When the reaction HfCl4 → HfCl3* + Cl* at a full inhibitor layer of pyridine (bound by pyridine → C5H4N* + ½ H2; 4.5 per nm²) on clean (100) surface of TiN (1.78 nm² cell, gas at 10 Pa) is calculated with transition-state theory on rev-vdW-DF2//r2SCAN+rVV10 (remark: not checked against measurements; from a constrained structure, not a true saddle; other bonds change too; the inhibitors move aside, over an unknown barrier; the top may be a constrained point on the way into the layer; the top may be too high; with estimated vibrations), the log10 of the rate constant of the reaction from the adsorbed state in s⁻¹ (250 °C) is -5.9, the log10 of the reverse rate constant in s⁻¹ (250 °C) is 0.7 and the log10 of the forward rate per site in s⁻¹, ignoring the reverse reaction (250 °C) is -16.2. We ran ωB97M-V//r2SCAN+rVV10 on the reaction O-H* + Hf(OtBu)4 → O-Hf(OtBu)3* + tBuOH (Hf(OtBu)4 = tetrakis(tert-butoxo)hafnium) on amorphous InGaZnO4 with 6.9 OH per nm² (2.33 nm² cell) (remark: r2SCAN+rVV10 missed its lab check on barriers; includes a rearrangement of the surface; one patch of a glass that a learned potential made; the adsorbed molecule has a nearly broken bond; the slab has a lower form) and found that its activation barrier (from the adsorbed state) is 0.33 eV.